Computed values

At the optB86b-vdW level, VTi3C3N (R3m) shows a theoretical bandgap energy of 0.00 eV. According to HSE06+D3, O1-nickel(IV) oxide (uniaxial strain ∥ [1-100]: +1.6%, transverse dimensions constant) (remark: doubtful: the k-points may have missed a band edge, or a crossing of bands) has a theoretical bandgap energy of 2.54 eV.